Simulation summary

LDA gives Hf3W3C5 (space group Cm) a theoretical bandgap energy of 0.00 eV. r2SCAN gives TiPdNi2Si8 (space group Cmmm) a theoretical bandgap energy of 0.00 eV. HSE06@PBE gives GeSiN2O (space group Cm) (-1.5% uniaxial strain along [010]) a theoretical bandgap energy of 4.88 eV. HSE06@PBE predicts that 2H-GaS (uniaxial strain ε = -1.5% along [1-100]) has a theoretical bandgap energy of 2.18 eV. Experiment gives unstrained GaS (P63/mmc) a band gap of 2.5 eV. PBE+D3(BJ) predicts that W2NbReS8 (space group P3m1) has a theoretical bandgap energy of 0.00 eV. PBEsol gives ordered Sn0.5Si0.5O2 (space group P2) (uniaxial strain ε = -0.75% along [010]) a theoretical bandgap energy of 2.63 eV. PBEsol+D3 predicts that CuBiO3 (space group R-3c) (at 6 GPa) has a theoretical bandgap energy of 0.00 eV. r2SCAN predicts that cubic KCdF3 (space group Pm-3m) has a theoretical bandgap energy of 3.75 eV.